With r2SCAN meta-GGA, we obtain for Sr₂Sc₂O₅ in C2/m, monoclinic a mean atomic volume of 14.7 Å³/atom.
With rVV10, we obtain for Nb₄Si₃GeS₄ in I4̄2m, tetragonal a mean atomic volume of 16.3 Å³/atom.